Simulation summary

We ran HSE06 on the (111) surface plane of Li₂PtH₆ in Fm3̄m (11.4 Å film) and found that its theoretical bandgap is 4.25 eV. We ran MS-B86bl on a neutral Ge vacancy (VGe) in Nb₂Ge in I4/mcm (24-atom cell, Nb-rich) (remark: doubtful: it includes the strain energy of another functional's geometry) and found that its ΔE_f is 1.72 eV. When Mo incorporated on the Zn sublattice (MoZn) in ZnTe in P6₄22 (1 in 12) is calculated with HSE06, the theoretical widest band gap in the vicinity of the Fermi level is 1.112 eV, the theoretical gap between the highest occupied and lowest unoccupied levels is 1.112 eV, the M_tot per cell is 2 μB and the maximum local spin moment is 1.770 μB. In experiments on undoped ZnTe (F-43m), the band gap is 2.2 eV (approximate). When the (001) surface plane of ScZr₂Bi in Cmcm (8.5 Å film) is calculated with PET-OMAD-S (machine-learned potential), the surface formation energy is 1.35 J/m².